Computed values

When Si: the Si(001) surface with 6 F added, structure ca0619 is calculated with r2SCAN meta-GGA, the energy relative to the starting structure is -0.28 eV.

When IrSe2 in C2/m is calculated with r2SCAN meta-GGA, the magnetic moment per atom is 0.00 μ_B/atom.

We ran HSE06 hybrid DFT on CoSmO3 in Pnma, no. 62 (remark: 4f levels left out) and found that its computed smallest direct gap is 3.03 eV.

When Ru: the Ru(0001) surface with 3 N and 3 H added, and 1 Ru removed, structure bd7e02 is calculated with PBEsol, the energy relative to the starting structure is -0.09 eV.

We ran r2SCAN+rVV10 on orthorhombic K3SbS4 and found that its computed band-gap energy is 2.67 eV.

We ran HSE06 hybrid DFT on PdZnF6 in R-3, no. 148 and found that its computed smallest direct gap is 3.92 eV.

We ran r2SCAN meta-GGA on Y2CoGe2 in C2/m and found that its heat of formation is -0.77 eV atom⁻¹.

When CsCl-type AgLa is calculated with DFT (PBE), the computed band-gap energy is 0.00 eV. Measurements on AgLa (Pm-3m) find a band gap of 0 eV (a metal, no gap).